{"compound": "the reaction SiH2N(CH3)2* → SiHN(CH3)2* + H* on Si-terminated IrSi(011) (axes b < a < c)", "method": "optB88-vdW//rev-vdW-DF2", "remark": "the same calculation in rev-vdW-DF2 missed its lab check", "activation energy from the adsorbed reactant [eV]": 0.46}
{"compound": "Al(CH3)2Cl* dissociation to Al(CH3)Cl* and CH3* on the Al-terminated θ-CuAl2(001) surface at an acac precoverage of 2.2 nm⁻²", "system": "1.83 nm² cell, acac: acetylacetonate", "method": "r2SCAN+rVV10//rev-vdW-DF2", "remark": "the same calculation in rev-vdW-DF2 missed its lab check on clean surfaces' barriers; the surface itself rearranges; the layer has a lower arrangement that the search missed", "activation energy from the adsorbed reactant [eV]": 0.76}